Computed values

Q: What does DFT (r2SCAN) give for O vacancy decorated with 2 H atoms near the amorphous HfO2/amorphous In3GaZn2O8 interface (0.1 Å from interface 1 on the amorphous HfO2 side) (remark: one site in one model; a lower structure may be missing; the passivant doesn't stay bonded at the defect; a nearby site is lower; a lower state of another sort isn't counted; not checked against measurements)?
A: The interstitial-H binding energy (positive if bound) relative to 2 separate H_i 5.6 Å into amorphous HfO2, Fermi energy at the a-In3GaZn2O8 VBM is 0.13 eV, the binding energy, positive = bound, referenced to 2 separate H interstitial atoms 5.6 Å into the amorphous HfO2, at EF = E_mid(a-In3GaZn2O8) is 0.13 eV and the binding energy relative to 2 separated H interstitials 5.6 Å deep in amorphous HfO2 (positive for binding), with the Fermi level at the a-In3GaZn2O8 CBM is 0.13 eV.